Simulation summary

r2SCAN ΔSCF run on amorphous In-Ga oxide (In:Ga = 3:1), nearest metal to an H on metal at an O vacancy holding one H (charge -1; with two electrons trapped on metals) (remark: not checked against measurements; a learned potential made the glass; most sites may ionize in a larger cell; some sites aren't minima in HSE06; some sites include a lasting rearrangement of the glass; most sites are probably less stable than at charge +1) finished: site-to-site variation (1σ) in the Ga 2p core-level shift across the 7 sites where the atom in question is Ga = 0.13 eV